Q: What does HSE06 give for the (100) surface of beta-PtO2 in Pnnm (13.4 Å film)?
A: The calculated minimum direct band gap is 0.151 eV.

Task: estimate the r2SCAN result for Au1 Hf2 Ta1 (110) in P4/mmm, no. 123 (9.5 Å film).
Answer: vacuum work function 4.2 eV

Q: What does PET-OMAD-S (machine-learned potential) give for Mo3 Nb2 W4 in P-3m1, no. 164 (remark: without LO-TO splitting)?
A: The highest optical phonon frequency at Γ is 235 cm⁻¹.

Task: estimate the r2SCAN+rVV10 result for a neutral F-site vacancy (site 2 of 2) in Ag1 Ba2 Cu1 F2 Te2 in P-4m2, no. 115 (32-atom cell).
Answer: total spin magnetic moment of the cell 1 μB and largest single-site spin moment (m_max) 0.036 μB

Task: estimate the r2SCAN result for Pt at the Sn position in cobalt distannide in I4/mcm, no. 140 (1 in 16).
Answer: length of lattice vector a 6.282 Å, lattice parameter c 5.392 Å, mean dopant-site bond length (CN = 15) 3.089 Å and atomic volume change ΔΩ/Ω0 -1.604 %

Q: What does optPBE-vdW give for Cu substituting for Co (site 1 of 2) in Mn4RuCo3 in Pmmm (1 in 12) (remark: doubtful: it includes the strain energy of another functional's geometry)?
A: The energy of substitution is 0.8 eV.

Task: estimate the HSE06 result for a neutral Cu-on-Ni antisite in Al3 Cu1 Ni1 in R3m, no. 160 (35-atom cell).
Answer: DOS near EF (about ±0.4 eV) 0.267 states/eV per atom

Q: What does SCAN give for the (11-20) surface of BeZn2Te3 in P3m1 (8.4 Å film)?
A: The EA is 3.2 eV.

Task: estimate the PBEsol+SOC result for Co6BSi2 in P-62m.
Answer: DOS near EF (about ±0.4 eV) 1.082 states/eV per atom, largest single-site spin moment (m_max) 0.892 μB and maximum absolute local orbital moment 0.032 μB

Task: estimate the HSE06 result for Ba1 O1 Sb2 Sr3 in I4mm, no. 107.
Answer: calculated band gap Eg 1.4 eV

Task: estimate the PBEsol result for a neutral Ag-site vacancy in Ag2 Ga1 Ge1 Sr1 in I4mm, no. 107 (25-atom cell).
Answer: DOS near EF (about ±0.4 eV) 0.442 states/eV per atom

Task: estimate the r2SCAN result for Cu1 Gd1 S2 (110) in P21/c, no. 14 (9.3 Å film).
Answer: net spin moment 1.8 μB/atom

Task: estimate the LDA result for Ca1 Y8 (110) in I4/mmm, no. 139 (7.5 Å film) (remark: doubtful: it includes the strain energy of another functional's geometry).
Answer: surface energy γ 1.3 J/m^2

Task: estimate the r2SCAN result for a thin (100)-oriented layer of As2 Au4 Ba1 (about 12 Å thick (on the ordered crystal's own axes)).
Answer: DOS near EF (about ±0.2 eV) 0.301 states/eV per atom

Task: estimate the HSE06 result for CsRbCdNiF6 in F-43m (remark: not the ground state; doubtful: two programs disagree under PBEsol).
Answer: calculated band gap Eg 5.5 eV

Task: estimate the HSE06 result for Hf2Ru in P4/mmm.
Answer: calculated band gap Eg 0.0 eV